Task: estimate the HSE06-D3(BJ)//r2SCAN+rVV10 result for the etch step (*Si)GeH3 + HF(g) + H2O(g) → *SiH + GeH3F(g) + H2O(g) (HF breaking the last Ge-Si back bond, with H2O as the proton's relay) on Si(111) with a monolayer of H (one on each outermost Si atom) (A_cell = 1.15 nm²) (remark: its k-points omit Γ, so the gap may be too wide).
Answer: calculated energy gap Eg of the thin slab with its surface states prior to the reaction 1.85 eV, highest occupied level of the slab relative to the vacuum level before reaction -5.29 eV, energy of the lowest unoccupied state of the initial slab, referenced to vacuum -3.43 eV, calculated gap between the highest occupied and lowest unoccupied levels of the thin slab, surface states included, after the step and loss of any gaseous product 1.85 eV, slab HOMO energy vs. vacuum after reaction, with any gas-phase product removed -5.27 eV and lowest unoccupied energy level of the slab relative to vacuum after the reaction step and removal of any gaseous product -3.42 eV

Task: estimate the HSE06-D3(BJ)//r2SCAN+rVV10 result for the etch step (*O)3SiF + HBr(g) → (*O)2SiBrF + *OH (HBr breaking the Si-O back bond) on α-cristobalite SiO2(101) with 4.9 single silanols per nm² (1.63 nm² cell).
Answer: calculated energy gap Eg of the thin slab with its surface states prior to the reaction 7.75 eV, highest occupied level of the slab relative to the vacuum level before reaction -9.15 eV, energy of the lowest unoccupied state of the initial slab, referenced to vacuum -1.40 eV, calculated energy gap Eg of the thin slab with its surface states at the transition state 6.14 eV and calculated band gap of the thin slab with adsorbed products, including surface states 7.04 eV